Computed values

compound	space group	case	functional	remark	result
BaYAgSSe2	Cmcm	-	LDA	-	computed minimum direct energy gap 1.657 eV
ZnCuAgSiSe₄	I-4	+1% biaxial strain parallel to (100)	HSE06	without LO-TO splitting	maximum zone-center phonon frequency (no LO-TO splitting) 414 cm⁻¹